Computed values

We ran r²SCAN on Mg11As4Se5 [R-3m] and found that its bulk modulus K is 61 GPa.